Simulation summary

K$_3$O$_4$F (space group I4/mmm) by HSE06 -> density of states within about 0.2 eV of the Fermi level 0.911 states/eV per atom